Compound; System; Theory; Remark; Change in specific resistance relative to the clean grain boundary [fΩ m²]; Specific resistance [fΩ m²]; Average reflection probability R [%]; Conductance per area from the Landauer formula [×10¹⁵ S/m²]
Sn at the Σ11 [1-10] symmetric tilt grain boundary with (113) boundary plane in fcc Rh; substituting for Rh, 1.19 solute atoms per nm²; LAK + Landauer transport; "the same calculation in r2SCAN missed its lab check on pure metals' clean boundaries; may not be converged"; 0.073; 0.259; 38.1; 1.470
Mn at the Σ3 (112)[1-10] symmetric tilt grain boundary in fcc Ir; substituting for Ir, 2.76 solute atoms per nm²; r2SCAN + Landauer transport; "this method missed its lab check on pure metals' clean boundaries; what a magnetic solute adds depends strongly on the functional; may not be converged"; 0.137; 0.711; 58.7; 0.8255
Cu substituting for Al at the Σ5 (310)[001] symmetric tilt grain boundary in θ-CuAl2; 2.2 solute atoms per nm²; LAK + Landauer transport; "the same calculation in r2SCAN missed its lab check on pure metals' clean boundaries; may include another fault beside the boundary; may not be converged"; 0.061; 0.585; 34.7; 0.5931
W on the Co site at the Σ5 (310)[001] symmetric tilt GB in CaF₂-type CoSi2; 1.12 solute atoms per nm²; PBEsol + Landauer transport; "the same calculation in r2SCAN missed its lab check on pure metals' clean boundaries; a lower structure may exist; a lower, rearranged form isn't counted; may not be converged"; 0.29; 2.52; 67.0; 0.2665